low-density amorphous structure of InGaZnO4 at 5.53 grams per cubic centimetre, In atom (with a share of the trapped electrons; neighbours O at 2.10, 2.11, 2.48 and 2.49 Å; H at 1.95 Å; nearest metal In at 2.77 Å; 1.43 Å from the defect) at an O vacancy holding one H (charge -1; as H on metal; the missing O was bonded to 2 In and 1 Ga; nearest metals In at 1.4 Å, In at 2.1 Å, Ga at 2.7 Å, Ga at 3.2 Å and Zn at 3.2 Å); r²SCAN (remark: not checked against measurements; a learned potential made the glass; it may ionize in a larger cell; metals trap two of the electrons, and in HSE06 such forms are almost never as stable as charge +1; without the cell's charged background, about 0.2 eV higher per unit of positive charge; with the core hole its sign may differ); initial-state In 1s binding energy relative to the average for indium in the defect-free film: 0.10 eV; In 1s binding energy shift without final-state effects, relative to the same atom in the absence of the defect: 0.28 eV
methylated a-SiO2 (SiOCH model) with 2.8 Si-CH3 and 1.4 OH per nm², reaction O-H* + Si2H6 → O-SiH3* + SiH4, 1.45 nm² cell; ωB97M-V//r2SCAN+rVV10 (remark: r2SCAN+rVV10 missed its lab check on barriers; one patch of a glass that a learned potential made; the slab may have a lower form); activation barrier from the adsorbed state: 1.95 eV; transition-state level, with the zero of energy at the separated reactants: 1.47 eV
baddeleyite-type HfO2, pair made of interstitial nitrogen and a silicon-for-hafnium substitution, charge 0, spin 1/2, about C1 symmetry, nucleus: N with 1 O at 1.33 Å, 1 Si at 1.87 Å and 2 Hf at 2.32 to 2.77 Å, part of the defect and with the most spin; HSE (remark: this charge is never the stable one); ¹⁴N Fermi contact hyperfine constant: 28.6 MHz; ¹⁴N anisotropic hyperfine constant b (A∥ = a + 2b): 37.7 MHz; quadrupolar coupling constant C_Q for nitrogen-14: -5.23 MHz; asymmetry parameter of the electric-field-gradient (EFG) tensor: 0.55; local spin population from Voronoi analysis: 0.721 electrons; PAW-sphere s spin population of the atom: 0.019 electrons